ωB97M-V//r²SCAN+rVV10 predicts that the reaction Sr(C2H5)2* → Sr vacancy + Sr(C2H5)2(g) at a top Sr atom (originally bonded to 7 F) on SrF2 (111) (1.29 nm² slab cell) (remark: not checked against measurements) has an energy change on desorption of the etch product of 6.15 eV.
r2SCAN meta-GGA predicts that interstitial H at the core of the 30° Shockley partial dislocation with Si core atoms in cubic SiC (F-43m, no. 216) (Burgers vector 1/6⟨112⟩, line along ⟨110⟩, glide plane (111), core structure: glide set, with its core atoms paired along the line, one defect per 12.3 Å of line) has a distance between hydrogen and its closest atom in the bulk, charge +1 of 1.11 Å and a Löwdin atomic charge on H in the bulk (q = +1) of 0.27 e.
rev-vdW-DF2 gives an adlayer of atomic Al on Al-terminated D023-ZrAl3(110) (slab cell with a surface area of 1.47 nm²) (remark: not checked against measurements; lies above a mixture of thinner and denser layers in rev-vdW-DF2) an average formation energy per adsorbate with respect to solid Al, 4.1 adsorbates/nm² of 0.09 eV, an average formation energy per adsorbate with respect to solid Al, 6.1 adsorbates/nm² of 0.08 eV, an average formation energy per adsorbate with respect to solid Al, 8.2 adsorbates/nm² of 0.05 eV, an average formation energy per adsorbate with respect to solid Al, 10.2 adsorbates/nm² of 0.02 eV, an average formation energy per adsorbate with respect to solid Al, 12.2 adsorbates/nm² of 0.01 eV and an average formation energy per adsorbate with respect to solid Al, 14.3 adsorbates/nm² of 0.03 eV.
DFT (PBEsol) predicts that the band of the in-plane vibration of H bonded to three W (mixed with the up-and-down vibration of H bonded to three W; the higher in wavenumber of 2 such; one mode per cell) at the reacting site before the step Cl* + H* → HCl (earlier: HCl dissociates at a bond to H) on pristine W(110) (1.1 nm² per periodic cell) (remark: not checked against measurements) has an IR intensity per cell with the field normal to the surface of 0.2 km/mol.
r²SCAN+rVV10 gives the band of the bend of CH bonded to two C and Zr (mixed with the rock of CH3 bonded to N; the 3rd highest in wavenumber of 6 such; 2 modes per cell) at the reacting site after the step O-SiMe3* + ZrCp(NMe2)3 → O-Zr(C5H5)(NMe2)2* + SiMe3(NMe2) (earlier: SiMe3(NMe2) binds at O-H and loses NMe2 as HNMe2) on Q³ α-cristobalite SiO2(101) surface (4.9 SiOH nm⁻²) (1.6 nm² per periodic cell) (remark: such values missed their lab check in r2SCAN+rVV10; the product may have lower forms) an intensity-weighted mean harmonic frequency of 1093 cm⁻¹.
r²SCAN-D4//ωB97X-D3(BJ) predicts that the reactant-side complex (gas-phase protolysis, AlH(CH3)2 + PH3 → AlH(CH3)(PH2) + CH4) (spin singlet) (remark: not checked against measurements) has an enthalpy minus the summed enthalpies of the isolated reactants, all at 298 K of -51.0 kJ mol⁻¹.
r²SCAN+rVV10 gives the reaction SH* → S* + H* (decomposition of an adsorbed fragment; the group's H moves to a surface Sb atom that is three or more bonds from its site, and its S atom bonds to a surface Sb atom that is bonded to its site) at two bonded surface atoms (Ga-SH and Sb-H) on otherwise unpassivated GaSb(110) surface (in-plane supercell area 1.58 nm²) (remark: not checked against measurements) a net energy change on reaction, ΔE of 1.73 eV and a reaction energy for forming the product at the most favorable site found of 0.62 eV.
r²SCAN-D4/SMD//B3LYP-D4 gives wet HF + HCl etching of the Si–O bond in Si(OH)2–O of the cyclic strained-SiO2 model Si(OH)2O(SiH2O)2, aqueous (microsolvated by 3 additional H2O, c(preassociated etchant) = 1 mol/L, associative path) (remark: this method missed its lab check; in ωB97M-V/SMD it lies below a neighboring minimum, so is no barrier from that side; the vibrations don't confirm a saddle) a ΔG of TS2 vs. separated reactants (H transfer, 25 °C) of 41.7 kJ mol⁻¹.
r²SCAN+rVV10 gives initially clean rutile GeO2(110) with 2.8 adsorbed HF molecules per nm² (1.07 nm² slab cell) (remark: sensitive to the slab's thickness) a mean atoms-in-molecules (AIM) charge by Bader partitioning for added F with Ge coordination number 1 of -0.74 e and a mean F-Ge bond length for added F bonded to 1 Ge of 1.772 Å.
PBEsol on r²SCAN+rVV10 geometries predicts that a free-standing (101) slab of polar orthorhombic (Pca21) HfO2 with 8 cation layers (bulk P along [001], HCl surface density of 3 per 36 Å² on each of the two faces) (remark: not checked against measurements) has a parent bulk phase energy with the monoclinic (P21/c) bulk set to zero of 60.0 meV per cation.
r2SCAN meta-GGA predicts that Re incorporated on the Si sublattice (ReSi) in cubic NiSi2 (Fm-3m, no. 225) (rich limits from the elemental reference phases or the onset of spontaneous vacancy formation, neglecting secondary compound phases) (remark: not checked against measurements) has a dissolution energy of Re from bulk Re (Ni-rich) of 1.06 eV and a dissolution energy of Re from bulk Re (Si-rich) of 1.23 eV.
rev-vdW-DF2 predicts that an ordered monolayer of the thiol C7H8S (R-SH → RS* + H*, R = benzyl, H* on a surface anion) on bare AlN(10-10) (2.59 molecules per nm², 2 per cell) (remark: this kind of calculation missed its lab check; such tilts were far too large) has a tail tilt ⟨θ⟩ from the surface normal of 80 °.